| formula | case | method | remark | Bader charge of the reacting Si atom at the transition state [e] | Bader charge of the reacting O atom at the transition state [e] | Bader charge of the reacting Hf atom at the transition state [e] | Bader charge of the reacting C atom at the transition state [e] |
|---|---|---|---|---|---|---|---|
| amorphous SiO$_{2}$ surface bearing 4.1 OH groups per nm² | reaction [C2H3O2]* + Hf(MeCp)2Me2 → Me* + [C2H3O2]Hf(MeCp)2Me (Hf(MeCp)2Me2 = dimethylbis(methylcyclopentadienyl)hafnium) at a full inhibitor layer of acetic acid (bound by AcOH + OH* → C2H3O2* + H2O; 3.4 per nm²), 1.45 nm² cell | r2SCAN+rVV10 | an unconfirmed saddle; one patch of a glass that a learned potential made; the slab has a lower form | 3.25 | -1.32 | 2.20 | -0.68 |